According to PET-OMat-S (machine-learned potential), TaNb3P4 [Cc] (Cc order with 38% unlike pairs) has an energy relative to the C2 order of -0.336 meV/atom.
According to PET-OMat-S (machine-learned potential), tetragonal BaO2 [I4/mmm] (+2% uniaxial strain along [100]) has an energy relative to the unstrained cell of 1.927 meV/atom and a uniaxial stress, positive in tension of 1.818 GPa.